Simulation summary

According to r2SCAN+rVV10, a restructured amorphous Ta2O5 surface bearing OH groups following uptake of 3.1 HF per nm² (in-plane supercell area: 1.27 nm2) (remark: from a provisional projection; one patch of a glass that a learned potential made) has a mean ICOHP per F–Ta bond, added F with 1 Ta neighbours of -6.08 eV and an ICOBI bond index of the F–Ta bonds, averaged over added F with Ta coordination number 1 of 0.69.